Computed values

We ran r2SCAN meta-GGA on BeO (space group P4₂/mnm) and found that its Be root mean square displacement (1D RMSD) at 298 K is 0.065 angstrom and its O root mean square displacement (1D RMSD) at 298 K is 0.058 angstrom.
We ran r2SCAN meta-GGA on Na₂Mg₂AsP (space group P4mm) and found that its Na root mean square displacement (1D RMSD) at 298 K is 0.179 angstrom, its Mg root mean square displacement (1D RMSD) at 298 K is 0.102 angstrom, its As root mean square displacement (1D RMSD) at 298 K is 0.097 angstrom and its P root mean square displacement (1D RMSD) at 298 K is 0.098 angstrom.
We ran r2SCAN meta-GGA on AgBi₂O₄ (space group P4/ncc) and found that its Ag root mean square displacement (1D RMSD) at 298 K is 0.098 angstrom, its Bi root mean square displacement (1D RMSD) at 298 K is 0.108 angstrom and its O root mean square displacement (1D RMSD) at 298 K is 0.117 angstrom.
We ran r2SCAN meta-GGA on FeCoAl₁₂ (space group Amm2) and found that its Fe root mean square displacement (1D RMSD) at 298 K is 0.066 angstrom, its Co root mean square displacement (1D RMSD) at 298 K is 0.070 angstrom and its Al root mean square displacement (1D RMSD) at 298 K is 0.099 angstrom.